Crystal, Symmetry, Case, Method, Remark, Surface energy γ [J/m2]
Cs3SbO, "P-4m2, #115", (100) surface plane, r2SCAN+rVV10, perhaps lowered by a distortion, 0.3
TaAcO4, "P21/c, #14", (110) surface plane, r²SCAN, -, 0.6
MgHfPtZn, F-43m, (210) surface, r²SCAN, -, 1.5
Cd6Te5S, "P3m1, #156", (11-21) surface plane, r2SCAN+rVV10, -, 0.4
Ag24Li8Po5, "P-3, #147", (0001) surface plane, r²SCAN, -, 0.1
AlOs2Fe2Ti2Sb, "P-4m2, #115", "(100) surface plane, spin-restricted", r²SCAN, -, 2.8
TaDyCa2O6, "P21/c, #14", (11-2) surface plane, r²SCAN, -, 1.3
Mg2SI2, "P-3c1, #165", (10-10) surface plane, r2SCAN+rVV10, perhaps lowered by a distortion, 0.2
Sr29La2O32, C2/m, (11-1) surface, r²SCAN, may be polar, 1.0
NbRaO3, "P63/mmc, #194", (11-24) surface plane, r2SCAN+rVV10, may be polar, 1.4
MgSi2O5, "Pnna, #52", (111) surface plane, r²SCAN, -, 1.2
IrSiPo, "P21/c, #14", (100) surface plane, r²SCAN, -, 0.7
dmitryivanovite (Al2CaO4), -, (010) surface plane, r²SCAN, -, 1.5
Ga38Co39Zr3, "P4/m, #83", (001) surface plane, r²SCAN, -, 1.8
SnHoGe, "Cmcm, #63", (111) surface plane, r²SCAN, -, 0.9
CuPt2, "C2/m, #12", (001) surface plane, r2SCAN+rVV10, -, 2.0
Cu2NiSr3, "Cmcm, #63", "(041) surface plane, spin-restricted", GGA-PBEsol, -, 0.5
Ga15TlAs16, "I-43m, #217", (110) surface plane, r²SCAN, -, 0.7
ScBiO3, "R3c, #161", (11-20) surface plane, r²SCAN, perhaps lowered by a distortion, 1.1
Zn7CdRh8Sb8, "Immm, #71", (011) surface plane, r2SCAN+rVV10, -, 1.2
Cu4Si4As4SeS3, "R3m, #160", (0001) surface plane, r²SCAN, may be polar, 0.4
La2SrO4, "Fd-3m, #227", (100) surface plane, r²SCAN, may be polar, 1.1
Ag7HgAsO8STe2, "P21, #4", (011) surface plane, r²SCAN, may be polar, 0.5
Nb5Sr4O15, "C2/m, #12", (311) surface plane, r²SCAN, -, 1.3